PBEsol ΔSCF on r2SCAN+rVV10 geometries gives a surface Al atom (bonded to 3 O, and to S of the adsorbate; 0.4 Å above the adsorbate-free surface's top heavy atom) beside adsorbed atomic S on bare, unpassivated (0001) surface of the α polymorph of Al₂O₃ (adsorption density 0.73 nm⁻²) (remark: its lab check passed, but had no case like this) a core-level Al 2p3/2 binding-energy shift (relative to the substrate's own line) of 0.20 eV.